We ran r2SCAN on the S(O)-La(Hf) complex in monoclinic HfO2 (O site (3 × Hf, 2.04–2.14 Å), q = -1) (remark: such values missed their lab check) and found that its initial-state O 1s BE shift vs. pristine bulk (one atom, 3.8 Å from defect center) is -0.15 eV and its initial-state O 1s BE shift vs. pristine bulk (one atom, 3.9 Å from defect center) is -0.42 eV. We ran r2SCAN on the point defect Na(Sr) in tetragonal SrTiO3 (in the q = -1 charge state) (remark: such values missed their lab check) and found that its O 1s ΔBE (initial state, defective minus perfect crystal, 6-atom average at 2.7 Å from the defect center) is 0.04 eV and its O 1s ΔBE (initial state, defective minus perfect crystal, 6-atom average at 2.9 Å from the defect center) is 0.04 eV. When Ca on Ga's site next to a vacancy of O in β-Ga2O3 (C2/m) (charge +1, on the Ga site with 4 O at 1.84 to 1.87 Å, the O site with 3 Ga at 1.84 to 1.94 Å and the Ga site with 6 O at 1.94 to 2.07 Å) is calculated with r2SCAN (remark: such values missed their lab check), the initial-state O 1s BE shift vs. pristine bulk (one atom, 4.4 Å from defect center) is -0.28 eV.